Computed values

[DFT (r2SCAN)] CsRbHgGeSe4 (space group #82) (remark: doubtful: the cell and its end members may not have kept one structure): mixing energy relative to Rb2HgGeSe4 and Cs2HgGeSe4 in the I-4 structure = 11.67 meV per atom